Calculated properties

solution-phase ionization [Mn(C6H5O7)(H2O)4]⁻ + H2O ⇄ [Mn(C6H5O7)(OH)(H2O)4]²⁻ + H⁺ (solvent: water), ligand, in any protonation state: citrate
functional: r²SCAN-D4/SMD//B3LYP-D4 with no outer waters and a literature proton hydration energy
remark: the same calculation in ωB97M-V/SMD missed its lab check; the method's mean absolute error on like measurements is 4.0 log units
pKa (25 °C): 15.5

bilayer of GaSe-type GaInSe2 (Se-Ga-In-Se from the bottom) midway between AbbA BccB and AbbA CaaC stacking, stacking sequence read from the bottom up, capital letters denote anions
functional: HSE06-D3(BJ) on r²SCAN+rVV10 geometries
remark: not checked against measurements
Δφ (electrostatic potential in vacuum, above minus below): -489.4 mV

zinc-blende CdTe (F-43m), Mo on Cd's site, net spin 2 μB at charge +2 and 3 μB at charge +1
functional: HSE06 + one-dimensional multiphonon theory
remark: from an extrapolated curve; other routes probably dominate; such values missed their lab check badly, and real capture can be far faster
direct nonradiative multiphonon electron capture cross section at room temperature, initial charge state +2: 5.1e-22 cm²
direct nonradiative multiphonon electron capture cross section at T = 450 K, initial charge state +2: 6.2e-20 cm²
direct multiphonon electron capture coefficient at room temperature for the defect in charge state +2: 1.9e-14 cm³/s
activation energy of the electron capture cross-section near 300 K, charge state +2: 0.36 eV

a-InGaZnO (In:Ga:Zn = 2:3:1), O atom (bonded to 3 In and 1 Ga; 3.15 Å from the defect) at an O vacancy holding one H (charge +1; as H on metal; the missing O was bonded to 2 In and 2 Ga; nearest metals In at 2.1 Å, Ga at 2.2 Å, Ga at 2.4 Å, In at 2.5 Å and Zn at 2.9 Å)
functional: LAK on r²SCAN geometries
remark: such values missed their lab check; a learned potential made the glass
¹⁷O QCC (C_Q): 3.11 MHz

transition state for gas-phase ligand exchange between SiH2I2 and AlI3 to give SiHI3 and AlHI2, reaction path with 2S+1 = 1
functional: ωB97X-D3(BJ)
magnitude of the imaginary wavenumber: 70 cm^-1
Si–Al bond length (additional bond between the reactants): 3.02 Å
Si-Al Mayer bond order (extra bond between the reactants): 0.12
Σq_Hirshfeld (atoms of reactant 1): -0.06 e

reaction Mo(NH3)Cp2* → Mo(NH2)Cp2* + H* on Mo/N-terminated β-Mo2N(001)
functional: rev-vdW-DF2
remark: this method puts whole depositions too far uphill; an adsorbate's ring lies on the surface, and has nearly left its metal
reaction energy at infinite separation of the adsorbed species: -0.73 eV

amorphous TiSi2O6, reaction Ti-O + NH3 → Ti-NH2 + H-O of one molecule with one Ti-O bond, at one 1.82 Å bond picked for a low transition state, with the attacked Ti bonded to 6 O, and the leaving O to 1 Si and 1 Ti at an angle of 140° to the bond
functional: r²SCAN on r²SCAN+rVV10 geometries
remark: the same calculation in r2SCAN+rVV10 missed its lab check on reaction energies; a learned potential made the glass; other bonds change too; the search is unsure in glasses with a metal; the attacked bond doesn't fully break
energy change on reaction, starting from the free gas and the gas-free glass (negative when favoured): -0.29 eV

heavily doped InGaZnO4 (R3m) in which 3.1×10²¹ bromine atoms per cm³ replace 6.25% of the oxygen atoms, Ga and Zn in separate layers, periodic neutral dopants, site beside 1 Ga and 3 Zn, undoped r2SCAN lattice, site symmetry 3m, no SOC
functional: HSE06 on r²SCAN geometries
remark: this method missed its lab check; the structure may be peculiar to so small a cell
band-filling shift of the absorption edge for as many electrons in the rigid bands of the dopant-free host: 2.012 eV
m*_e,opt of the undoped host in the RBA at matched carrier density: 0.637 m_0
unscreened plasma energy of the undoped host in the rigid-band approximation at the same electron concentration: 2.58 eV

unmodified MgO (100) surface, ordered monolayer of the phosphonic acid C10H6F17O3P (R-PO(OH)2 → RPO3H* + H*, R = 1H,1H,2H,2H-perfluorodecyl, H* on a surface anion), surface density 2.84 molecules per nm², 1 in each cell
functional: rev-vdW-DF2
gauche defect count of the molecular tails: 0 per cell
number of adsorbate–surface bonds averaged over the molecules: 2 per molecule
average O–Mg bond length (molecule–surface): 2.05 Å

clean W(110) surface, P atom (in C4H10O2P; bonded to 2 O and C, and to W of the surface) of reacted BuPO3H2 (split into C4H10O2P (on W) and OH (on W)), θ = 0.67 nm⁻²
functional: PBEsol ΔSCF on r²SCAN+rVV10 geometries
remark: not checked against measurements; other products may be lower
core-level P 2p3/2 binding-energy shift (relative to P bonded to 3 O and C in gaseous BuPO3H2, after adding the adsorbate-free surface's work function): -2.37 eV

carbon interstitial (C_i) in the vicinity of the SiO2–4H-SiC(11-20) interface, 0.7 Å into the amorphous SiO2 from interface 2, bonded to 1 C + 1 O at charge +2, bonded to 1 C + 1 O + 1 Si at charge -2
functional: HSE06
remark: one site in one model; a metastable level; this method missed its lab check; includes rebonding
fixed-geometry +2 → +1 level above the valence-band edge of 4H-SiC: 2.96 eV
relaxation energy after the vertical transition from charge +2 to +1: 1.24 eV
ΔQ between the relaxed geometries of charge states +2 and +1: 5.4 amu^½ Å

θ-CuAl2(001)/WC-type TaN(0001) coincidence interface with Al and Ta terminations respectively, P on an Al site, areal solute density 1/1.08 nm⁻², commensurate 3:15 surface cells, θ = 15°, ε(TaN) = 0.1%, -3.7%
functional: PBEsol
remark: the same calculation in r2SCAN missed its lab check; an idealized interface, with no sites tried inside the TaN; may depend strongly on the coverage; the conductor would break within itself first; the fracture surfaces are metastable
Rice-Wang embrittlement energy per solute atom, signed negative for embrittlers and positive for cohesion enhancers, solute ending up on the CuAl2 fracture surface: -0.81 eV

Si_Hf near the a-HfO2/a-In3GaZn2O8 interface, 2.5 Å deep in the a-HfO2 layer measured from interface 1, bonded to 8 O
functional: HISS
remark: one site in one model; a metastable level in HSE06; the glass itself may hold the carrier; involves a charge at which the stack's own anions bond to each other; not converged with the cell's size; the same calculation in HSE06 missed its lab check
trap energy E_T − E_V for the +3/+2 transition, with respect to the a-In3GaZn2O8 valence band: 0.50 eV

Se-doped GaP (F-43m, 6.25% of P sites substituted, 1.5×10²¹ cm⁻³), periodically repeated neutral dopants, lattice constants fixed at the undoped r2SCAN values, no SOC
functional: r2SCAN
remark: not checked against measurements
energy separation of the L valley from the lowest conduction band minimum in the undoped crystal: 0.186 eV
shift of the L-point conduction band valley relative to E_C after doping: 0.023 eV
undoped-host Γ-valley offset E_Γ − E_c: 0.485 eV
doping-induced shift of the Γ valley relative to the conduction band edge: -0.048 eV

polar Pca2₁ phase of Hf0.25Zr0.75O2 with 12.5 cat.% Sc and compensating vacancies on 3.12% of O sites, zero external stress, random alloy modelled by one Zr21Hf7Sc4O62 SQS
functional: HSE06
remark: not checked against measurements; the polar phase is strongly distorted
ε_∞ (mean): 4.51

Ge–Ge bond rupture on OH⁻ attack in aqueous medium (germanium represented by the cluster Ge(GeH3)(OH)2–GeH3), 1 extra explicit H2O, 1 M etchant, associative mechanism
functional: LC-ωPBE-D3(BJ)/SMD//B3LYP-D4
remark: this method missed its lab check; with so few waters the separated reactants lie too high, so the etchant seems too reactive
Gibbs free energy of the product complex relative to the separated reactants at 25 °C: -10.5 kJ/mol

reaction [CH3][N]1[Si]2[N]([CH3])[C]12[CH3]* → cyclo[C(CH3)N(CH3)SiN(CH3)]* on Ni/Si-terminated NiSi(010) (axes b < a < c)
functional: RPBE//rev-vdW-DF2
remark: not checked against measurements
reaction energy at infinite separation of the adsorbed species: 0.86 eV

a-In-Zn-O (cation ratio In:Zn = 1:2), Zn atom (bonded to 4 O; 3.57 Å from the defect) at interstitial H (charge -1; as H on metal; nearest metals In at 1.8 Å, Zn at 1.9 Å, Zn at 2.1 Å, In at 2.9 Å and In at 2.9 Å)
functional: HSE06 on r²SCAN geometries
remark: such values missed their lab check; a learned potential made the glass; usually not the lowest form at this charge
zinc-67 quadrupolar coupling C_Q: -15.2 MHz

4H-SiC (P63mc), substitutional B on the C site adjacent to substitutional P on the C site, 4H polytype, charge 0, on the C site with 4 Si at 1.89 Å and the C site with 4 Si at 1.88 to 1.90 Å, atom: P with 4 Si at 2.14 to 2.15 Å, part of the defect
functional: r²SCAN ΔSCF
remark: such values missed their lab check, which had only other elements
P 2p core-level binding energy shift relative to substitutional P on the Si site in charge state +1: -3.57 eV
initial-state term of ΔE_B(P 2p) (reference: P on the Si site, defect charge +1): -3.48 eV
core-hole screening contribution to the P 2p binding-energy shift with respect to substitutional P_Si with charge +1: -0.09 eV

wurtzite Zn0.67Mg0.33O with 4.17% Be on the cation sublattice, σ = 0, monodomain, single SQS configuration, Zn30Mg16Be2O48
functional: LDA
remark: the same calculation in r2SCAN+rVV10 missed its lab check
piezo coefficient d33: 14.0 pm/V
piezo coefficient d31: -6.6 pm/V
piezo coefficient d15: -11.2 pm/V
clamped-film piezoelectric coefficient d33,f along c: 6.82 pm/V

HfZrO4 (Pc), substitutional W on the Hf site adjacent to a vacant O site, ordered phase of the alloy, minimum-energy defect configuration at each q
functional: HSE06
remark: the supercell may bias an open shell's anisotropy; it may have changed its form; not checked against measurements
formation energy at +2% (001) biaxial strain relative to the unstrained crystal, charge state +3, Fermi level at the valence band maximum: -215 meV

hafnium on the silicon site near the HfO2/silicon(001) interface, 8.1 Å into the Si from interface 2, the lower (001) face of Si against HfO2, at a site bonded to 4 Si
functional: TASK
remark: one site in one model; includes a wider rearrangement of the stack; its depth differs with its charge
effective correlation energy U for defect charge q = +1: -0.42 eV

single S-for-Ta substitution 3.7 Å deep in the N-terminated ε-TaN(10-11) slab
functional: RPBE on rescaled rev-vdW-DF2 geometries
remark: the same calculation in rev-vdW-DF2 missed its lab check on pure metals; metastable, as a structure with a displaced host atom lies over 1 eV lower
formation energy of substitutional S on the Ta site relative to H2S(g) − H2(g) and Ta(s): 7.29 eV

Mg3CdTe4 (P-43m), substitutional Sn on the Mg site, ordered alloy
functional: HSE06
0–0 transition energy for electron capture starting from charge state +1: 1.47 eV
relaxation energy for electron capture in charge state +1: 0.36 eV
mean phonon energy of the q → q − 1 electron-capture transition with q = +1: 19 meV
lower-bound estimate of the Huang–Rhys parameter S for electron trapping in charge state +1: 18.3
classical electron capture barrier for charge state +1: 0.87 eV
luminescence peak if a centre of charge +1 captures an electron radiatively: 1.11 eV

the intermediate in the aqueous cleavage of the Al-N bond of AlCl2(H2O)-NH2 (a cluster model of AlN) by HF, 3 further explicit waters, etchant at 1 mol/L, a path on which the metal first binds the new group; at this point: with the bond whole and a new group other than water on the metal
functional: ωB97M-V/SMD//B3LYP-D4
Wiberg bond order (WBO) of the aluminum–nitrogen bond to the leaving group: 0.36
IAO charge on the central Al atom: 1.24 e
IAO partial charge of the leaving nitrogen atom: -0.80 e
bond order (Wiberg) of the new Al–F linkage: 0.43

pre-reaction complex for the gas-phase abstraction reaction TiF4 + GeH3 → TiF3 + GeH3F, spin multiplicity 2
functional: PBE0-D3(BJ)//ωB97X-D3(BJ)
remark: not checked against measurements
enthalpy change from the free reactants at 298 K: -7.0 kJ/mol

α-cristobalite SiO2(101) with 4.9 single Si-OH groups per nm², reaction O-WF5* + H2 → O-WHF4* + HF (co-reactant's ligand exchange; following O-H* + WF6 → O-WF5* + HF; the grafted W is bonded to one O of the surface), 1.63 nm² slab cell
functional: r²SCAN+rVV10
TS distance between the H and F atoms that become bonded: 1.11 Å
TS distance between the W and H atoms that become bonded: 1.85 Å
TS bond length of the H–H bond that is cleaved: 1.04 Å
d(W–F) at the TS (bond cleaved): 2.29 Å
lower bound on the magnitude of the imaginary frequency at the transition state: 419 cm^-1

bare Pt(111), O atom (bonded to C; O-C 1.14 Å; one of 3 alike) of intact adsorbed Mo(CO)6, coverage 0.94 per nm²
functional: RPBE ΔSCF on r²SCAN+rVV10 geometries
remark: not checked against measurements; at best metastable, as a reacted form is lower; a charge-transfer final state, so the main line may lie higher
core-level shift (CLS) of O 1s, after addition of the surface's pre-adsorption work function, with respect to O bound to C in the free hexacarbonylmolybdenum(0) molecule: -1.73 eV

Si-site Al at the commensurate tetragonal WSi2(110)/TiN(111) heterointerface, Ti-terminated on the TiN side, areal solute density 1/0.71 nm⁻², commensurate 4:9 surface cells, θ = 0.2°, ε(TiN) = 1.2%, 0.4%
functional: RPBE
remark: not checked against measurements; an idealized interface, with no sites tried inside the TiN
segregation energy at the most stable site, relative to a substitutional site in bulk WSi2 (negative = favorable segregation): 0.12 eV

Ru (P63/mmc), substitutional Os atom
functional: optB86b-vdW on r²SCAN geometries
remark: not checked against measurements
heat of solution of Os from bulk osmium: -0.03 eV

monoclinic ZrO2 (P21/c), substitutional Cl on the O site, O site, CN = 3 (Zr), d_avg = 2.09 Å, M = 0 μB (q = +3), 1 μB (q = +2), metastable at q = +2
functional: HISS
remark: it has rearranged away from the named sites; the same atoms are lower as another defect; one charge is never the lowest (negative U); such values missed their lab check
relaxation energy in charge state +2, from the equilibrium geometry of charge state +3: 3.87 eV

RuTi (Pm-3m), Cr diffusion via vacancies, Ti sublattice, paired with V_Ti, rich limits at the elemental references or the onset of spontaneous vacancy formation, other compounds not considered
functional: RPBE on r²SCAN geometries
remark: the same calculation in r2SCAN missed its lab check; an upper bound; diffusion in real samples may be far faster
activation energy of diffusion with equilibrium vacancies, Ru-rich: 4.31 eV
activation energy of diffusion with equilibrium vacancies, Ti-rich: 5.79 eV